Simulation summary

r²SCAN+rVV10 predicts that PtIn₂Se₅ [C2/m, monoclinic] has a volume of 25.0 Å³/atom.
r2SCAN gives FeGa₂Sn [Cm, monoclinic] a volume of 20.6 Å³/atom.
r2SCAN gives Cu₃In [C2/m, monoclinic] (no spin) a volume of 14.8 Å³/atom.
r2SCAN predicts that NaTi(CN₂)₂ [Pbcn, orthorhombic] has a volume of 11.8 Å³/atom.
r²SCAN+rVV10 gives CrBi₃As [P1̄, triclinic] a volume of 28.4 Å³/atom.
HSEsol predicts that Cu₄HgS₃ [Amm2, orthorhombic] has a volume of 17.0 Å³/atom.
r2SCAN gives MnFe₄ [Fmmm, orthorhombic] a volume of 12.1 Å³/atom.
r2SCAN predicts that AgTiVO₅ [C2/m, monoclinic] has a volume of 12.1 Å³/atom.